Computed values

| crystal | symmetry | case | method | remark | result |
|---|---|---|---|---|---|
| the gas-phase ion-pair formation e⁻ + Ga(allyl)Me2 → Ga(allyl)Me⁺ + CH3⁻ + e⁻ | - | - | B2GP-PLYP-D3(BJ)//ωB97X-D3(BJ) | not checked against measurements | 0 K thermochemical threshold energy 9.07 eV |
| Cl⁻ formation from gaseous CoOCl<sub>2</sub> by electron-induced ion-pair dissociation, leaving CoOCl⁺ | - | - | ωB97M-V//ωB97X-D3(BJ) | not checked against measurements; a ground state's spin is unsure | 0 K thermochemical threshold energy 9.16 eV |
| amorphous indium gallium zinc oxide with an atomic ratio of In:Ga:Zn = 1:1:2 | - | O atom (bonded to 1 Ga and 2 Zn at 1.83 to 1.94 Å), quenched structure 4, no defects | r²SCAN | such values missed their lab check; a learned potential made the glass | C_Q(¹⁷O) 4.91 MHz; electric field gradient asymmetry parameter 0.58 |
| Ta(NH)Cl<sub>3</sub>(ads) → Ta(NH)Cl<sub>2</sub>(ads) + Cl(ads) on ε-TaN(10-11) (N termination) | - | - | RPBE//rev-vdW-DF2 | this method puts whole depositions too far uphill | reaction energy relative to isolated adsorbed species, without coadsorbate interactions -0.84 eV |
| bare Mo(110) | - | reaction acetone → C3H5O* + H* (by C-H scission), 1.12 nm² cell, gas at 10 Pa | transition-state theory on r2SCAN+rVV10 | this method missed its lab check on sticking probabilities; the adsorbed molecule has a nearly broken bond | log10 of net reaction events per site per second at 150 °C, disregarding competing reactions 4.5; log10 of net reaction events per site per second at 250 °C, disregarding competing reactions 4.5; log10 of net reaction events per site per second at 350 °C, disregarding competing reactions 4.4; log10 of net reaction events per site per second at 450 °C, disregarding competing reactions 4.4 |
| bare W(110) | - | reaction Mo(MeCp)(CO)2(NO) → O* + C8H7MoNO2* (Mo(MeCp)(CO)2(NO) = dicarbonyl(methylcyclopentadienyl)(nitrosyl)molybdenum) at a full inhibitor layer of (dimethylamino)trimethylsilane (bound by SiMe3(NMe2) → SiC5H14N* + ½ H2; 2.0 per nm²), 1.48 nm² cell | optB88-vdW//r2SCAN+rVV10 | not checked against measurements; the inhibitors move aside, over an unknown barrier | reaction energy from the separated reactants to the adsorbed products -4.39 eV |
| gas-phase reaction GaCl2(StBu) → GaCl2 + StBu | - | - | ωB97M-V//PBE0-D3(BJ) | not checked against measurements | reaction enthalpy for bond cleavage at 298 K 322.1 kJ/mol; free energy change ΔG for the reaction at 298 K, 1 bar 267 kJ/mol; free energy change ΔG for the reaction at 500 K, 1 bar 228 kJ/mol; free energy change ΔG for the reaction at 700 K, 1 bar 188 kJ/mol |
| alpha-quartz SiO<sub>2</sub> | P3<sub>2</sub>21 | (H<sub>i</sub> + Va<sub>O</sub>) complex, charge 0, spin 1/2, about C1 symmetry, nucleus: O with 2 Si at 1.61 Å, 2.94 Å from the atom with the most spin | PBEsol on HSE06 geometries | this charge is never the stable one | Fermi contact hyperfine coupling a<sub>iso</sub> of ¹⁷O -60.6 MHz; ¹⁷O axial hyperfine parameter b with A∥ = a + 2b -7.08 MHz; oxygen-17 quadrupole coupling constant (QCC) -5.26 MHz; Voronoi spin population of the atom 0.083 electrons |
| the reaction SiF2* → SiF* + F* on Si-terminated C49-TiSi2(021) (axes a < c < b) | - | - | RPBE//rev-vdW-DF2 | not checked against measurements | reaction energy relative to isolated adsorbed species, without coadsorbate interactions 0.01 eV |
| amorphous InGaZnO4 | - | O atom (bonded to 1 In, 1 Ga and 1 Zn; 3.52 Å from the defect) at interstitial H (charge -1; as a hydroxyl; nearest metals Zn at 2.6 Å, Zn at 2.7 Å, In at 2.7 Å, In at 2.9 Å and Zn at 3.4 Å) | r²SCAN | not checked against measurements; a learned potential made the glass; it may ionize in a larger cell; metals trap two of the electrons, and in HSE06 such forms are almost never as stable as charge +1; without the cell's charged background, about 0.2 eV higher per unit of positive charge; with the core hole its sign may differ | initial-state contribution to the O 1s binding energy shift from the average over O atoms in the defect-free film -0.76 eV; initial-state ΔBE(O 1s) vs. the same atom without the defect -0.20 eV |
| Al(C2H5)(CH3) adsorbed on Al-terminated Al3Ti(110) | - | - | RPBE//rev-vdW-DF2 | the same calculation in rev-vdW-DF2 missed its lab check; some starts fell apart, so it may be short-lived | ΔE<sub>f</sub> (vs. Al(s), CH<sub>4</sub>(g), H<sub>2</sub>(g)) 2.00 eV |
| amorphous Al<sub>2</sub>O<sub>3</sub> with 7.2×10¹⁴ OH/cm² | - | reaction Mo(CO)6 → Mo(CO)5* + CO at a full inhibitor layer of acetylacetone (enol) (bound by Hacac + OH* → C5H7O2* + H2O; 3.6 per nm²), less one molecule per cell,, in-plane cell area 1.11 nm², pressure of the gas 10 Pa | transition-state theory on ωB97M-V//r2SCAN+rVV10 | not checked against measurements; one patch of a glass that a learned potential made; the slab has a lower form; with estimated vibrations | log10 of net reaction events per site per second at 150 °C, disregarding competing reactions -11.8; log10 of net reaction events per site per second at 250 °C, disregarding competing reactions -9.4; log10 of net reaction events per site per second at 350 °C, disregarding competing reactions -7.7 |
| a free-standing (101) film of 10 cation layers cut from rutile (P42/mnm) SnO2 | - | bare | one-shot HSE06 on r2SCAN+rVV10 orbitals and geometries | not checked against measurements; a one-shot gap may be too wide; the k-mesh can miss a band edge | EA (average of both surfaces) 5.97 eV; theoretical band gap (counting any surface states) 2.42 eV |
| t-phase (P42/nmc) ZrO<sub>2</sub> with Sn dopants on 3.12% of cation sites and non-charge-compensating vacancies on 3.12% of O sites | - | fully relaxed Zr<sub>31</sub>SnO<sub>62</sub> supercell, one special quasi-random structure | r2SCAN+rVV10 | - | CN_eff(Sn) 3.7; average bond length of Sn 2.331 Å; CN_eff(Zr) 6.5; average bond length of Zr 2.147 Å; CN_eff(O) 3.3; average bond length of O 2.150 Å |
| β-Si3N4(0001) with 6.0 OH and 6.0 NH per nm² | - | reaction N-H* + Hf(NMe2)4 → N-Hf(NMe2)3* + HNMe2 (Hf(NMe2)4 = tetrakis(dimethylamido)hafnium) at a full inhibitor layer of bis(dimethylamino)dimethylsilane (bound by SiMe2(NMe2)2 + H* → SiC4H12N* + C2H7N; 2.0 per nm²), less one molecule per cell,, 1.50 nm² cell | HSE06-D3(BJ)//r2SCAN+rVV10 | not checked against measurements; other bonds change too; the slab has a lower form | reaction energy from the separated reactants to the adsorbed products 0.08 eV; ΔE, separated reactants → separated products -0.50 eV |
| the aqueous cleavage of the Si-N bond of Si(OH)3-NHSiH3 (a cluster model of silicon nitride) by water (helped by ethylenediamine) | - | 3 further explicit waters, etchant at 1 mol/L, associative path | LC-ωPBE-D3(BJ)/SMD//B3LYP-D4 | this method missed its lab check; the change with temperature is unreliable; ωB97M-V's Si-N barriers are far below those from measured etch rates | log10 of the Eyring rate constant per bond (s⁻¹) at 80 °C and 1 M etchant 1.8 |